Calculated properties

[r2SCAN] V₂RhPd₂ (110) (I4/mmm), d_slab = 3.8 Å: calculated band-gap energy = 0.00 eV
[r²SCAN+D3(BJ)] Sb2STe2 (P2/m), sheet, 2 layers: calculated band-gap energy = 0.46 eV
[HSEsol] Nb₂WTiO₈ (100) (Cmmm), d_slab = 6.8 Å: calculated band-gap energy = 0.00 eV
[HSE06] NiAg₂Al₄ (I4mm): calculated band-gap energy = 0.00 eV
[LDA] Mg2PtSn (P4/mmm), (110) surface, 6.6 Å film: calculated band-gap energy = 0.00 eV
[PBEsol] TiMo₂ (110) (I4/mmm), d_slab = 4.4 Å: calculated band-gap energy = 0.00 eV
[HSE12s] h-W₂N₃, two-dimensional (2D) nanosheet, N = 3 layers: calculated band-gap energy = 0.00 eV
[HSE12s] Ba₄BiI₅ (Immm): calculated band-gap energy = 1.78 eV
[r²SCAN+SOC] CaCu₂As₂ (112̄0) (P3̄m1), d_slab = 4.0 Å: calculated band-gap energy = 0.00 eV
[HSE06] ZrIr₂Zn (110) (Fm3̄m), d_slab = 4.4 Å: calculated band-gap energy = 0.00 eV
[HSE06+D3(BJ)] BaBi₂O₄ (C2/m), two-dimensional (2D) nanosheet, layer number N = 1: calculated band-gap energy = 4.42 eV
[HISS] Au₈In (I4/mmm): calculated band-gap energy = 0.00 eV
[r2SCAN] LaPd4In2 (I4/mmm), (101) surface, 4.4 Å film: calculated band-gap energy = 0.00 eV
[GLLB-SC] B₂PAs (110) (I4̄2d), d_slab = 8.2 Å: calculated band-gap energy = 1.13 eV
[AM05] Ag4Zn (C2/m), (110) surface, 10.2 Å film: calculated band-gap energy = 0.00 eV
[HSE06] YTi₂Ga₂ (100) (I4/mmm), d_slab = 4.0 Å: calculated band-gap energy = 0.00 eV
[HSE03] IrB, (100) film, about 8 Å thick, with Rh for the outermost Ir: calculated band-gap energy = 0.00 eV
[HSE03] Cu4Zn2SnGeSeS3Te4 (Cm): calculated band-gap energy = 0.18 eV
[r²SCAN+D3(BJ)-ATM] Ca₅Pd₄Ag (110) (P4/mmm), d_slab = 9.9 Å: calculated band-gap energy = 0.00 eV
[r²SCAN+rVV10] Sr₂Ni₂As₂N (010) (C2/m), d_slab = 9.9 Å: calculated band-gap energy = 0.00 eV
[DD-RSH-CAM] CaMg3Ti4O12 (Pm): calculated band-gap energy = 5.26 eV
[HISS] NbAu₂Zn₃ (P4/mmm): calculated band-gap energy = 0.00 eV
[HSE06] RuTlF₆ (R3̄m): calculated band-gap energy = 3.15 eV
[HSE03] MgLu₂TiO₆ (010) (P2₁/c), d_slab = 5.5 Å: calculated band-gap energy = 4.42 eV
[HSE06] RhNiCu2 (R-3m), (11-20) surface, 5.1 Å film: calculated band-gap energy = 0.00 eV
[HISS] CaZr₅N₆ (010) (C2/m), d_slab = 14.6 Å: calculated band-gap energy = 0.00 eV
[HSE06] Ti2NbAl5 (I4/mmm): calculated band-gap energy = 0.00 eV
[HISS] Y5Ir4Ni (P4/mmm), (110) surface, 4.7 Å film: calculated band-gap energy = 0.00 eV
[LDA] CaCo₂BP (100) (I4mm), d_slab = 5.4 Å: calculated band-gap energy = 0.00 eV
[HSE06] MnIr₅, (010)-oriented film, thickness t ≈ 11 Å: calculated band-gap energy = 0.00 eV
[WC] TiAl8 (I4/mmm), (110) surface, 12.2 Å film: calculated band-gap energy = 0.00 eV
[HSE06] Ta₂InSe₂S₂ (100) (Imm2), d_slab = 5.1 Å: calculated band-gap energy = 0.00 eV